{"compound": "La3RuBr3", "space_group": "I4132", "method": "r²SCAN+rVV10", "average Bader charge of La [e]": 1.44, "average Bader charge of Ru [e]": -2.01, "average Bader charge of Br [e]": -0.77}
{"compound": "α-Ca(BH4)2", "space_group": "Fddd", "method": "r²SCAN shifted to the HSE06 gap", "RI at 589 nm (along a)": 1.62, "refractive index at 589 nm for light polarized along b": 1.65, "c-axis refractive index at 589 nm": 1.64}
{"compound": "Rb4Pd3Br10", "space_group": "I4/mmm", "method": "HSE06", "calculated band-gap energy [eV]": 0.64}
{"compound": "Au1 In1 La1", "space_group": "Pnma, #62", "method": "r2SCAN", "E_form [eV per atom]": -0.83}
{"compound": "Ag5 Au5 Zn2", "space_group": "C2/m, #12", "method": "r2SCAN", "N(EF) with SOC [per eV per atom]": 0.26}
{"compound": "Ca2YHfBi4", "space_group": "P2/m", "method": "r²SCAN+rVV10", "E_form [eV per atom]": -0.81}
{"compound": "Fe1 Mg1 O3", "space_group": "R-3, #148", "method": "r²SCAN+U", "C15 [GPa]": 5.2}
{"compound": "Cl6 Np1 Pb1 Tl1", "space_group": "P-31c, #163", "method": "r²SCAN+U", "atomic volume [A^3/atom]": 35.1}
{"compound": "Rb3ScTa2O8", "space_group": "P-3m1", "method": "r²SCAN + SOC", "spin-orbit-induced spin splitting in the valence band [meV]": 0.00, "VB spin-splitting coefficient α [eV Å]": 0.00, "spin-orbit-induced spin splitting in the conduction band [meV]": 0.00, "conduction-band spin-splitting constant α [eV Å]": 0.00}
{"compound": "Ag1 O8 V3", "space_group": "C2/m, #12", "method": "r²SCAN + SOC", "Eg (r2SCAN+SOC) [eV]": 0.41}
{"compound": "Ga1 Zn5", "space_group": "Amm2, #38", "method": "r2SCAN", "unscreened free-carrier plasma energy ħω_p [eV]": 8.51, "minimum Drude plasma frequency over polarization directions [eV]": 7.26, "lowest plasmon frequency [eV]": 12.78, "plasmonic quality factor −ε1/ε2 at 633 nm": 0.42, "opaque-surface solar absorptance α_sol [%]": 20, "luminous transmittance T_lum for a 10 nm thin film [%]": 7}
{"compound": "Ge2 Pd2 Sr1", "space_group": "I4/mmm, #139", "method": "r2SCAN", "dNN(Pd–Ge) [angstrom]": 2.52, "dNN(Sr–Pd) [angstrom]": 3.38}